{"formula": "monoclinic C4H3N5O3", "sg": "P21/c", "xc": "r2SCAN+rVV10 shifted to the HSE06 gap", "calculated onset above band gap [eV]": 0.13, "onset of direct absorption at 10 per μm [eV]": 2.58, "direct absorption at 589 nm [per μm]": 0.00, "efficiency of an ideal solar cell 0.5 μm thick by direct absorption [%]": 11.0}